Simulation summary

Crystal & Space group & System & Theory & Remark & Result \\
\hline
monoclinic Os$_{2}$O$_{5}$ & C2/c, #15 & 189Os Mössbauer parameters & r²SCAN & - & Os quadrupole coupling constant 4.83 mm/s; electric field gradient V$_{zz}$ at Os 6.79 ×10²¹ V/m²; osmium electric field gradient (EFG) asymmetry parameter 0.37 \\
rhombohedral LaAlO3 & R-3c & Hf on Al's site next to Hf on Al's site & HSE06 & the host may rearrange around Hf_Al–Hf_Al(0); the host may rearrange around Hf_Al–Hf_Al(-1) & E(-/0) - E$_{VBM}$ 5.37 eV; E$_{CBM}$ - E(-/0) 0.09 eV \\
cubic ScPdPtGa & F-43m, #216 & V$_\text{Ga}^{0}$ center, Ga-rich growth conditions & r²SCAN & ends as Pd on Ga's site beside a vacancy of Pd & E$_{f}$ 0.71 eV \\
cubic CaCu$_{3}$Fe$_{2}$Sb$_{2}$O$_{12}$ & Pn-3, #201 & - & r²SCAN & - & Curie temp. 116 K; magnetic transition temperature from mean-field theory (MFT) 159 K; magnon band width 110 meV; spin-wave exchange stiffness D 155 meV Å² \\
orthorhombic Pd$_{8}$AuSi$_{2}$ & Immm, #71 & - & r²SCAN & - & electric field gradient V$_{zz}$ at Au 2.49 ×10²¹ V/m²; gold electric field gradient (EFG) asymmetry parameter 0.09; absolute value of the nuclear quadrupole coupling constant of gold 32.9 MHz; highest NQR transition frequency for Au 16.5 MHz \\
As2O5 & P41212 & W on As's site, site 4a at 0.1 0.1 0 & r2SCAN with HSE06 band edges & further charges may be stable & zero-phonon line for hole capture in charge state 0 2.85 eV; lattice reorganization energy λ (h⁺ capture, initial q = 0) 0.79 eV; average phonon energy for hole capture in charge state 0 92 meV; lower limit on the Huang–Rhys factor for hole capture by a center of charge 0 8.6; classical barrier height E$_{b}$ for nonradiative h⁺ capture at q = 0 1.34 eV; PL peak position for radiative hole capture by the 0 charge state 2.06 eV \\
rhombohedral Mg$_{3}$WO$_{6}$ & R-3, #148 & W$_\text{Mg}$ center & r2SCAN with HSE06 band edges & further charges may be stable & E(+/2+) - E$_{VBM}$ 3.72 eV; E$_{CBM}$ - E(+/2+) 1.09 eV; E(0/+) - E$_{VBM}$ 4.04 eV; E$_{CBM}$ - E(0/+) 0.77 eV; E(-/0) - E$_{VBM}$ 4.56 eV; E$_{CBM}$ - E(-/0) 0.25 eV \\
1L-BiOI/1L-In2Se3-oct & - & - & r2SCAN+rVV10 with HSE06 band edges & this method failed a lab check: barrier for holes & barrier height for holes going from the bottom layer to the top layer -0.077 eV \\
orthorhombic TaCoAl & Cmcm, #63 & - & r2SCAN+SOC & - & m$_{orb}$(Ta) for M ∥ b 0.017 Bohr magnetons; tantalum orbital moment m$_{orb}$ for S ∥ c 0.009 Bohr magnetons \\
Ba2Zr7O16 & R-3 & interstitial Ba, in the growth that favours it most & r2SCAN with HSE06 band edges & further charges may be stable & energy of defect formation with the Fermi level at the gap centre 3.66 eV \\
orthorhombic FeNiPt & Amm2, #38 & - & r2SCAN+SOC & - & anisotropy constant K 0.38 MJ/m³; magnetic anisotropy energy (MAE) 0.046 meV per magnetic atom; magnetic anisotropy field H$_{K}$ 0.74 T \\
amorphous TiO$_{2}$/GaSb gate stack & - & - & r²SCAN & a learned potential made the glass; this method failed its lab check & density of the insulating layer 3.211 g/cm^3; electronic contribution to the insulator's dielectric constant 4.547 \\
cubic ZrRu$_{2}$ & Fd-3m, #227 & - & r2SCAN+SOC & - & m$_{orb}$(Ru) for M ∥ [1 −1 −1] 0.021 Bohr magnetons; m$_{orb}$(Ru) for M ∥ [110] 0.021 Bohr magnetons \\
cubic double perovskite Sr$_{2}$AlNbO$_{6}$ & - & W$_\text{Nb}$ center, Δμ at the growth limit of lowest defect ΔH$_{f}$ & r2SCAN with HSE06 band edges & further charges may be stable & energy of defect formation with the Fermi level at the gap centre -1.04 eV \\
rock-salt BaO & - & O$_\text{i}$ center & r2SCAN with HSE06 band edges & further charges may be stable & E$_{CBM}$ - E(2-/0) 1.27 eV \\
monoclinic CaGe$_{2}$O$_{5}$ & - & Eu$_\text{Ca}$ center, Δμ at the growth limit of lowest defect ΔH$_{f}$ & r2SCAN with HSE06 band edges & - & energy of defect formation with the Fermi level at the gap centre -0.47 eV \\
orthorhombic Ga$_{5}$P$_{3}$Te$_{2}$S & Pmm2, #25 & - & r²SCAN & - & rms atomic displacement of gallium per Cartesian direction at 298 K 0.095 Å; rms atomic displacement of phosphorus per Cartesian direction at 298 K 0.086 Å; rms atomic displacement of tellurium per Cartesian direction at 298 K 0.096 Å; rms atomic displacement of sulfur per Cartesian direction at 298 K 0.114 Å \\
tetragonal Cu$_{9}$SbAs$_{2}$S$_{12}$ & I-42m, #121 & - & GW (G0W0 from HSE06) & - & calculated band-gap energy 0.82 eV \\
rhombohedral AuZn$_{12}$Ga$_{6}$ & R-3, #148 & 197Au Mössbauer parameters & r²SCAN & - & Au Mössbauer ΔE$_{Q}$ 2.91 mm/s; electric field gradient V$_{zz}$ at Au 27.5 ×10²¹ V/m²; gold electric field gradient (EFG) asymmetry parameter 0.00 \\
monoclinic Ba$_{8}$Rh$_{2}$Ag & C2/m, #12 & - & r²SCAN & - & electric field gradient V$_{zz}$ at Rh 7.07 ×10²¹ V/m²; rhodium electric field gradient (EFG) asymmetry parameter 0.77; electric field gradient V$_{zz}$ at Ag 7.57 ×10²¹ V/m²; silver electric field gradient (EFG) asymmetry parameter 0.38 \\
monoclinic HfO2 & P21/c & Ba on Hf's site next to C on O's site & r²SCAN & the host may rearrange around Ba_Hf–C_O(+6); Ba_Hf–C_O(+6) may not be converged & metastable E(5+/6+) - E$_{VBM}$ -0.22 eV \\
orthorhombic YRhPtAu & Pmmm, #47 & - & r²SCAN & - & yttrium electric field gradient (EFG) asymmetry parameter 0.13; electric field gradient V$_{zz}$ at Pt -13.9 ×10²¹ V/m²; platinum electric field gradient (EFG) asymmetry parameter 0.16 \\
trigonal IrTlPbH$_{6}$ & P3m1, #156 & 193Ir Mössbauer parameters & r²SCAN & - & Ir Mössbauer ΔE$_{Q}$ -1.58 mm/s; electric field gradient V$_{zz}$ at Ir -10.3 ×10²¹ V/m²; iridium electric field gradient (EFG) asymmetry parameter 0.00 \\
monoclinic Ag$_{2}$SiS$_{3}$ & P2$_{1}$/c, #14 & - & r2SCAN+SOC & - & conductivity-to-relaxation-time ratio (undoped, most conductive direction, 900 K) 0.00011 ×10¹⁸ per Ω m s; σ/τ (no doping, second principal direction, T = 900 K) 9.9e-05 ×10¹⁸ per Ω m s; undoped electrical conductivity normalised by relaxation time τ (third principal axis, 900 K) 9.2e-05 ×10¹⁸ per Ω m s \\
CsEu2Cl5 & I4/mcm & - & r2SCAN+SOC & - & europium orbital moment m$_{orb}$ for S ∥ c -0.021 Bohr magnetons; μ$_{orb}$ of Eu (spins ∥ a) -0.003 Bohr magnetons \\
hexagonal Y$_{3}$Mg$_{3}$Cu$_{2}$Au & P-62m, #189 & - & r²SCAN & - & electric field gradient V$_{zz}$ at Au 6.48 ×10²¹ V/m²; gold electric field gradient (EFG) asymmetry parameter 0.00 \\
monoclinic As$_{2}$TeSe$_{2}$ & C2/m, #12 & F$_\text{Te}$ center & HSE06 & - & E(-/+) - E$_{VBM}$ 0.78 eV; E$_{CBM}$ - E(-/+) 0.22 eV \\
MnPdCuAu & I-4m2 & - & r2SCAN+SOC & - & anisotropy constant K 0.43 MJ/m³; magnetic anisotropy energy (MAE) 0.16 meV per magnetic atom \\
monoclinic Cs$_{8}$Br$_{4}$Cl$_{3}$ & C2/m, #12 & - & r2SCAN+rVV10 & - & enthalpy of formation -1.98 eV/atom \\
tetragonal NiPd$_{2}$Pt$_{5}$ & I4/mmm, #139 & - & r2SCAN+SOC & - & anisotropy constant K 1.51 MJ/m³; magnetic anisotropy energy (MAE) 1.1 meV per magnetic atom; magnetic anisotropy field H$_{K}$ 17 T; magnetic hardness parameter √(K/(μ₀M_s²)) 6.01; theoretical maximum energy product 10 kJ/m³ \\
monoclinic SrIrAl$_{11}$ & C2/m, #12 & 193Ir Mössbauer parameters & r²SCAN & - & Ir Mössbauer ΔE$_{Q}$ 0.38 mm/s; electric field gradient V$_{zz}$ at Ir 2.48 ×10²¹ V/m²; iridium electric field gradient (EFG) asymmetry parameter 0.01 \\
monoclinic CoRuS$_{4}$ & P2$_{1}$/c, #14 & - & r2SCAN+SOC & - & m$_{orb}$(Co) for M ∥ [301] 0.040 Bohr magnetons; m$_{orb}$(Ru) for M ∥ [301] 0.003 Bohr magnetons; m$_{orb}$(Co) for M ∥ b 0.037 Bohr magnetons; m$_{orb}$(Ru) for M ∥ b 0.008 Bohr magnetons \\